{"formula": "Bi2O2(SeO3)", "sg": "Cc", "case": "gap: HSE06, wavelength: 589, thickness: 500", "xc": "r2SCAN+rVV10 with independent particles and HSE06's gap, at 589 nm", "index of refraction at λ = 589 nm (if hν is below the direct bandgap)": 2.40, "optical birefringence at λ = 589 nm (provided ħω is below the direct bandgap)": 0.044}
{"formula": "tetragonal Li2CoSiO4", "sg": "I-42m, #121", "case": "gap: HSE06, wavelength: 589, thickness: 500", "xc": "r2SCAN+U with independent particles and HSE06's gap, at 589 nm", "index of refraction at λ = 589 nm (if hν is below the direct bandgap)": 1.72, "optical birefringence at λ = 589 nm (provided ħω is below the direct bandgap)": 0.037}
{"formula": "scheelite-type NaLaW2O8", "sg": "I-4, #82", "case": "gap: HSE06, wavelength: 589, thickness: 500", "xc": "r2SCAN with independent particles and HSE06's gap, at 589 nm", "index of refraction at λ = 589 nm (if hν is below the direct bandgap)": 2.01, "optical birefringence at λ = 589 nm (provided ħω is below the direct bandgap)": 0.038}
{"formula": "Lu3TeS2Br3", "sg": "P21/m", "case": "gap: HSE06, wavelength: 589, thickness: 500", "xc": "r2SCAN+D4 with independent particles and HSE06's gap, at 589 nm", "index of refraction at λ = 589 nm (if hν is below the direct bandgap)": 2.36, "optical birefringence at λ = 589 nm (provided ħω is below the direct bandgap)": 0.266}
{"formula": "Sr2BN2Cl", "sg": "Pnma", "case": "gap: G0W0, wavelength: 589, thickness: 500", "xc": "r2SCAN+rVV10 with independent particles and G0W0's gap, at 589 nm", "index of refraction at λ = 589 nm (if hν is below the direct bandgap)": 1.83, "optical birefringence at λ = 589 nm (provided ħω is below the direct bandgap)": 0.127}
{"formula": "orthorhombic TlMgPS4", "sg": "I222, #23", "case": "gap: HSE06, wavelength: 589, thickness: 500", "xc": "r2SCAN+rVV10 with independent particles and HSE06's gap, at 589 nm", "index of refraction at λ = 589 nm (if hν is below the direct bandgap)": 2.32, "optical birefringence at λ = 589 nm (provided ħω is below the direct bandgap)": 0.042}
{"formula": "double perovskite Cs2BiCuCl6", "sg": "Fm-3m", "case": "gap: HSE06, wavelength: 589, thickness: 500", "xc": "r2SCAN+rVV10 with independent particles and HSE06's gap, at 589 nm", "index of refraction at λ = 589 nm (if hν is below the direct bandgap)": 2.28, "optical birefringence at λ = 589 nm (provided ħω is below the direct bandgap)": 0.000}
{"formula": "anti-Ruddlesden–Popper Ca4As2O", "sg": "I4/mmm, #139", "case": "gap: HSE06, wavelength: 589, thickness: 500", "xc": "r2SCAN with independent particles and HSE06's gap, at 589 nm", "index of refraction at λ = 589 nm (if hν is below the direct bandgap)": 2.97, "optical birefringence at λ = 589 nm (provided ħω is below the direct bandgap)": 0.259}
{"formula": "rhombohedral Ba4CaS5", "sg": "R-3m, #166", "case": "gap: HSE06, wavelength: 589, thickness: 500", "xc": "r2SCAN+rVV10 with independent particles and HSE06's gap, at 589 nm", "index of refraction at λ = 589 nm (if hν is below the direct bandgap)": 2.21, "optical birefringence at λ = 589 nm (provided ħω is below the direct bandgap)": 0.009}
{"formula": "TiNBr", "sg": "Pca21", "case": "gap: HSE06, wavelength: 589, thickness: 500", "xc": "r2SCAN+rVV10 with independent particles and HSE06's gap, at 589 nm", "index of refraction at λ = 589 nm (if hν is below the direct bandgap)": 2.37, "optical birefringence at λ = 589 nm (provided ħω is below the direct bandgap)": 0.172}
{"formula": "elpasolite K2NaAlH6", "case": "gap: HSE06, wavelength: 589, thickness: 500", "xc": "r2SCAN with independent particles and HSE06's gap, at 589 nm", "index of refraction at λ = 589 nm (if hν is below the direct bandgap)": 1.77, "optical birefringence at λ = 589 nm (provided ħω is below the direct bandgap)": 0.000}
{"formula": "monoclinic PdGeF8", "sg": "C2, #5", "case": "gap: HSE06, wavelength: 589, thickness: 500", "xc": "r2SCAN with independent particles and HSE06's gap, at 589 nm", "index of refraction at λ = 589 nm (if hν is below the direct bandgap)": 1.76, "optical birefringence at λ = 589 nm (provided ħω is below the direct bandgap)": 0.045}
{"formula": "Hf7O8N4", "sg": "P1", "case": "gap: HSE06, wavelength: 589, thickness: 500", "xc": "r2SCAN+rVV10 with independent particles and HSE06's gap, at 589 nm", "index of refraction at λ = 589 nm (if hν is below the direct bandgap)": 2.36, "optical birefringence at λ = 589 nm (provided ħω is below the direct bandgap)": 0.035}
{"formula": "rhombohedral Zn2P2Se6", "sg": "R-3, #148", "case": "gap: HSE06, wavelength: 589, thickness: 500", "xc": "r2SCAN+rVV10 with independent particles and HSE06's gap, at 589 nm", "index of refraction at λ = 589 nm (if hν is below the direct bandgap)": 3.06, "optical birefringence at λ = 589 nm (provided ħω is below the direct bandgap)": 0.627}
{"formula": "cubic BaSbO3", "sg": "Fm-3m, #225", "case": "gap: HSE06, wavelength: 589, thickness: 500", "xc": "r2SCAN with independent particles and HSE06's gap, at 589 nm", "index of refraction at λ = 589 nm (if hν is below the direct bandgap)": 2.67, "optical birefringence at λ = 589 nm (provided ħω is below the direct bandgap)": 0.000}
{"formula": "monoclinic Rb4CO2(C2O4)2", "sg": "P2/m, #10", "case": "gap: HSE06, wavelength: 589, thickness: 500", "xc": "r2SCAN with independent particles and HSE06's gap, at 589 nm", "index of refraction at λ = 589 nm (if hν is below the direct bandgap)": 1.56, "optical birefringence at λ = 589 nm (provided ħω is below the direct bandgap)": 0.264}
{"formula": "orthorhombic BaSe", "sg": "Cmcm, #63", "case": "gap: G0W0, wavelength: 589, thickness: 500", "xc": "r2SCAN+rVV10 with independent particles and G0W0's gap, at 589 nm", "index of refraction at λ = 589 nm (if hν is below the direct bandgap)": 2.35, "optical birefringence at λ = 589 nm (provided ħω is below the direct bandgap)": 0.050}
{"formula": "trigonal Ba3TaVO8", "sg": "P-3, #147", "case": "gap: HSE06, wavelength: 589, thickness: 500", "xc": "r2SCAN with independent particles and HSE06's gap, at 589 nm", "index of refraction at λ = 589 nm (if hν is below the direct bandgap)": 2.05, "optical birefringence at λ = 589 nm (provided ħω is below the direct bandgap)": 0.015}
{"formula": "triclinic K2Si5S11", "sg": "P1, #1", "case": "gap: HSE06, wavelength: 589, thickness: 500", "xc": "r2SCAN+rVV10 with independent particles and HSE06's gap, at 589 nm", "index of refraction at λ = 589 nm (if hν is below the direct bandgap)": 2.29, "optical birefringence at λ = 589 nm (provided ħω is below the direct bandgap)": 0.045}
{"formula": "monoclinic Lu2MgTiO6", "sg": "P21/c, #14", "case": "gap: HSE06, wavelength: 589, thickness: 500", "xc": "r2SCAN with independent particles and HSE06's gap, at 589 nm", "index of refraction at λ = 589 nm (if hν is below the direct bandgap)": 2.12, "optical birefringence at λ = 589 nm (provided ħω is below the direct bandgap)": 0.048}
{"formula": "orthorhombic BaSi6ON8", "sg": "Pnnm, #58", "case": "gap: G0W0, wavelength: 589, thickness: 500", "xc": "r2SCAN with independent particles and G0W0's gap, at 589 nm", "index of refraction at λ = 589 nm (if hν is below the direct bandgap)": 1.92, "optical birefringence at λ = 589 nm (provided ħω is below the direct bandgap)": 0.018}
{"formula": "hexagonal LiSrP", "sg": "P63/mmc, #194", "case": "gap: G0W0, wavelength: 589, thickness: 500", "xc": "r2SCAN with independent particles and G0W0's gap, at 589 nm", "index of refraction at λ = 589 nm (if hν is below the direct bandgap)": 2.79, "optical birefringence at λ = 589 nm (provided ħω is below the direct bandgap)": 0.314}
{"formula": "K5Th2F13", "sg": "Amm2", "case": "gap: HSE06, wavelength: 589, thickness: 500", "xc": "r2SCAN with independent particles and HSE06's gap, at 589 nm", "index of refraction at λ = 589 nm (if hν is below the direct bandgap)": 1.49, "optical birefringence at λ = 589 nm (provided ħω is below the direct bandgap)": 0.003}
{"formula": "Ba3Ho4O9", "sg": "R32", "case": "gap: HSE06, wavelength: 589, thickness: 500", "xc": "PBEsol with independent particles and HSE06's gap, at 589 nm", "remark": "4f levels left out", "index of refraction at λ = 589 nm (if hν is below the direct bandgap)": 2.03, "optical birefringence at λ = 589 nm (provided ħω is below the direct bandgap)": 0.031}